We ran GFN1-xTB (tight binding) on ordered Ge₀.₅Si₂.₅C in Pmm2 (ε_[100] = +3.6%, uniaxial) and found that its calculated Eg (direct) is 0.585 eV.

We ran mBEEF on Sn₄PtPd in P4/mmm and found that its atomic volume is 22.3 Å³ per atom.

When PbAs₂O₆ in P3̄1m is calculated with PBEsol (remark: doubtful), the average lattice thermal conductivity at 300 K is 7.669 W/mK, the lattice thermal conductivity perpendicular to the c axis at 300 K is 9.804 W/mK, the lattice thermal conductivity in the c direction at 300 K is 3.399 W/mK and the mean κ_lat of the monoisotopic crystal at T = 300 K is 7.685 W/mK.

When Cd5S3SeTe in Imm2 is calculated with HSE06, the atomic volume is 28.0 Å³ per atom.

When Zn₃RuCd₂ in R3̄m is calculated with vdW-DF-cx, the near-Fermi-level density of states (DOS, window half-width ≈ 0.4 eV) is 0.399 states/eV per atom.

When ordered Cd₀.₂₅Hg₀.₂₅Zn₀.₅Te in P4̄2m is calculated with DD-RSH-CAM, the calculated Eg (direct) is 1.469 eV.

We ran rVV10 on BiPSe₂I₂ in Pm and found that its formation energy per atom is -0.37 eV per atom.

When Ag₈TaSc in P4/m is calculated with r²SCAN+SOC, the formation energy per atom is 0.08 eV per atom.

When Pb2SnCl6 in R-3m is calculated with r²SCAN, the hole effective mass mh* harmonically averaged over directions is 1.862 m0.

When BaSrCd2Zn2 in P-3m1 is calculated with WC, the formation energy per atom is -0.22 eV per atom.

When MgTe in R3m (+0.5% biaxial strain in the (0001) plane) is calculated with HSE06, the calculated bandgap is 3.21 eV. When unstrained MgTe (phase not stated) is measured, the band gap is 3.49 eV.

When MoNbN₂ in Pnnm is calculated with PET-MAD-S 1.6 (machine-learned potential), the bulk modulus B0 is 295 GPa.